Calculated properties

[r2SCAN+rVV10] amorphous aluminum silicon oxide (Si/(Al+Si) = 0.49) (remark: a learned potential made the glass): mean Born charge (Al) = 2.73 e, mean Born charge (O) = -1.68 e, mean Born charge (Si) = 3.17 e
[r2SCAN+rVV10] amorphous SiYON (27.9 at.% Si, 12.5 at.% Y, 29.8 at.% O and 29.8 at.% N) (remark: a learned potential made the glass): mean Born charge (N) = -2.42 e, mean Born charge (O) = -2.09 e, mean Born charge (Si) = 3.16 e, mean Born charge (Y) = 3.67 e
[r2SCAN+rVV10] amorphous In71Sn18Al11 oxide (remark: a learned potential made the glass): mean Born charge (Al) = 2.89 e, mean Born charge (In) = 3.27 e, mean Born charge (O) = -2.10 e, mean Born charge (Sn) = 3.94 e
[r2SCAN+rVV10] amorphous Se-Si-Ge-As (22 at.% Si, 19 at.% Ge and 7 at.% As, balance Se) (remark: a learned potential made the glass): mean Born charge (As) = -0.61 e, mean Born charge (Ge) = 1.59 e, mean Born charge (Se) = -1.43 e, mean Born charge (Si) = 2.18 e